Simulation summary

gaseous SnCl4(OMe2) / PBE0-D3(BJ) / magnitude of the dipole moment: 5.02 D / energy of the highest occupied molecular orbital: -8.88 eV / computed HOMO–LUMO gap: 6.03 eV / ZPE: 228.9 kJ/mol / standard absolute molar entropy, 298 K: 483 J/(mol K) / harmonic wavenumber of the strongest infrared band: 390 1/cm